Calculated properties

CH3CHCHC(CH3)O* on Al-terminated NiAl(100) | detailed balance with unit sticking on rev-vdW-DF2 (remark: this method missed its lab check on binding energies) | common logarithm of the desorption rate coefficient k_des in s⁻¹ at 200 °C: -16.2 | common logarithm of the desorption rate coefficient k_des in s⁻¹ at 300 °C: -10.1 | common logarithm of the desorption rate coefficient k_des in s⁻¹ at 400 °C: -5.8
Al(C2H5)3 on the Al/Cu-terminated η2-CuAl(001) surface, with a the longest and b the shortest cell axis | detailed balance with unit sticking on r2SCAN+rVV10//rev-vdW-DF2 (remark: the same calculation in rev-vdW-DF2 missed its lab check on binding energies; some starts fell apart, so it may be short-lived) | common logarithm of the desorption rate coefficient k_des in s⁻¹ at 200 °C: 0.7 | common logarithm of the desorption rate coefficient k_des in s⁻¹ at 300 °C: 3.8 | common logarithm of the desorption rate coefficient k_des in s⁻¹ at 400 °C: 5.9
AlH(CH3)I adsorbed on Al/Cu-terminated θ-CuAl2 (101) slab | detailed balance with unit sticking on r2SCAN+rVV10//rev-vdW-DF2 (remark: the same calculation in rev-vdW-DF2 missed its lab check on binding energies) | common logarithm of the desorption rate coefficient k_des in s⁻¹ at 200 °C: -2.5 | common logarithm of the desorption rate coefficient k_des in s⁻¹ at 300 °C: 1.0 | common logarithm of the desorption rate coefficient k_des in s⁻¹ at 400 °C: 3.3
IrF4 adsorbed on Ir(100) | detailed balance with unit sticking on r2SCAN+rVV10//rev-vdW-DF2 (remark: the same calculation in rev-vdW-DF2 missed its lab check on binding energies) | common logarithm of the desorption rate coefficient k_des in s⁻¹ at 200 °C: -17.9 | common logarithm of the desorption rate coefficient k_des in s⁻¹ at 300 °C: -11.8 | common logarithm of the desorption rate coefficient k_des in s⁻¹ at 400 °C: -7.5
Al(CH3CH(CH2)CH3)2(CH3) adsorbed on Al-terminated D023-ZrAl3(110) | detailed balance with unit sticking on r2SCAN+rVV10//rev-vdW-DF2 (remark: the same calculation in rev-vdW-DF2 missed its lab check on binding energies; some starts fell apart, so it may be short-lived) | common logarithm of the desorption rate coefficient k_des in s⁻¹ at 200 °C: 3.1 | common logarithm of the desorption rate coefficient k_des in s⁻¹ at 300 °C: 6.0 | common logarithm of the desorption rate coefficient k_des in s⁻¹ at 400 °C: 8.0
CH3CHCH2* on Al-terminated Ni2Al3(10-11) | detailed balance with unit sticking on RPBE//rev-vdW-DF2 (remark: the same calculation in rev-vdW-DF2 missed its lab check on binding energies) | common logarithm of the desorption rate coefficient k_des in s⁻¹ at 200 °C: 7.9 | common logarithm of the desorption rate coefficient k_des in s⁻¹ at 300 °C: 9.5 | common logarithm of the desorption rate coefficient k_des in s⁻¹ at 400 °C: 10.7
NH3* on Rh(100) | detailed balance with unit sticking on RPBE//rev-vdW-DF2 (remark: the same calculation in rev-vdW-DF2 missed its lab check on binding energies) | common logarithm of the desorption rate coefficient k_des in s⁻¹ at 200 °C: 9.1 | common logarithm of the desorption rate coefficient k_des in s⁻¹ at 300 °C: 10.1 | common logarithm of the desorption rate coefficient k_des in s⁻¹ at 400 °C: 10.7
CoI2 adsorbed on CoSi2(110) exposing both Co and Si atoms | detailed balance with unit sticking on rev-vdW-DF2 (remark: this method missed its lab check on binding energies) | common logarithm of the desorption rate coefficient k_des in s⁻¹ at 200 °C: -24.7 | common logarithm of the desorption rate coefficient k_des in s⁻¹ at 300 °C: -17.3 | common logarithm of the desorption rate coefficient k_des in s⁻¹ at 400 °C: -12.2